Computed values

formula & symmetry & case & theory & remark & result \\
\hline
NiSn4 & Ccce & - & GGA-PBE & doubtful & electronic DOS in a window of about ±0.2 eV centered on the Fermi energy 0.388 states/eV per atom \\
InGa2N3 & P63mc & -1% biaxial strain in the (0001) plane & GFN1-xTB (tight binding) & - & strain energy Es 1.621 meV per atom; mean in-plane stress (negative in compression) -1.849 GPa \\
zinc-blende SiGe & - & +2.4% isotropic strain within the (110) plane & GGA-PBEsol & - & density 3.794 g/cm³; average nearest-neighbor distance ⟨dNN⟩ 2.415 Å; shortest bond length from Si to its first coordination sphere 2.415 Å; largest Si–ligand distance in the first coordination shell 2.443 Å; relative change in the (110) interplanar spacing -0.992 % \\
PbCd5S2Se4 & Cm & +0.75% uniaxial strain along [010] & MACE-MPA-0 (machine-learned potential) & - & volume 30.4 A^3/atom \\